Simulation summary

| Formula | Symmetry | Functional | RPA correction to the DFT formation energy [eV/atom] |
|---|---|---|---|
| half-Heusler TiIrAs | F-43m | derived from our DFT code (r²SCAN) and from the RPA on formation and cohesion (on r²SCAN's orbitals) | 0.12 |
| Sc2VON2 | P3m1 | derived from VASP (r²SCAN) and from the RPA on formation and cohesion (on r²SCAN's orbitals) | 0.16 |
| tetragonal CuO (copper(II) oxide) | P42/mmc, No. 131 | derived from VASP (r²SCAN) and from the RPA on formation and cohesion (on r²SCAN's orbitals) | 0.05 |
| C15 TiCr2 | - | derived from our DFT code (r²SCAN) and from the RPA on formation and cohesion (on r²SCAN's orbitals) | -0.18 |
| orthorhombic Ga2Te3 (digallium tritelluride) | Imm2, No. 44 | derived from our DFT code (r²SCAN) and from the RPA on formation and cohesion (on r²SCAN's orbitals) | -0.01 |
| rhombohedral strontium copper arsenide (SrCu4As2) | R-3m, No. 166 | derived from VASP (r²SCAN) and from the RPA on formation and cohesion (on r²SCAN's orbitals) | -0.01 |
| monoclinic manganese scandium nitride (MnSc2N3) | C2/m, No. 12 | derived from VASP (r²SCAN) and from the RPA on formation and cohesion (on r²SCAN's orbitals) | 0.11 |
| monoclinic cupric fluoride | - | derived from VASP (r²SCAN) and from the RPA on formation and cohesion (on r²SCAN's orbitals) | 0.09 |
| Sc2VN3 | P-3m1 | derived from VASP (r²SCAN) and from the RPA on formation and cohesion (on r²SCAN's orbitals) | 0.15 |
| γ-copper iodide | F-43m, No. 216 | derived from our DFT code (r²SCAN) and from the RPA on formation and cohesion (on r²SCAN's orbitals) | -0.14 |
| cubic scandium platinum arsenide (ScPtAs) | F-43m, No. 216 | derived from our DFT code (r²SCAN) and from the RPA on formation and cohesion (on r²SCAN's orbitals) | 0.09 |
| rhombohedral strontium nickel fluoride (SrNiF6) | R-3, No. 148 | derived from our DFT code (r²SCAN) and from the RPA on formation and cohesion (on r²SCAN's orbitals) | 0.22 |
| orthorhombic titanium copper silicide (TiCuSi) | Pnma, No. 62 | derived from VASP (r²SCAN) and from the RPA on formation and cohesion (on r²SCAN's orbitals) | 0.08 |
| SrPdF6 | R-3 | derived from our DFT code (r²SCAN) and from the RPA on formation and cohesion (on r²SCAN's orbitals) | 0.17 |
| zinc-blende cuprous chloride | - | derived from our DFT code (r²SCAN) and from the RPA on formation and cohesion (on r²SCAN's orbitals) | -0.08 |
| Mg2Cu3Si | P63/mmc | derived from our DFT code (r²SCAN) and from the RPA on formation and cohesion (on r²SCAN's orbitals) | 0.03 |